Computed values

Compound  System  Method  Remark  XPS chemical shift ΔEb of the In 3d level relative to its mean in the defect-free film [eV]
a-InGaZnO4 (cooling rate 3 K/ps)  In atom (neighbours O at 2.10, 2.11, 2.15, 2.18, 2.19 and 2.26 Å; nearest metal Ga at 2.98 Å), pristine structure from quench run 7  r2SCAN ΔSCF  not checked against measurements; a learned potential made the glass  -0.62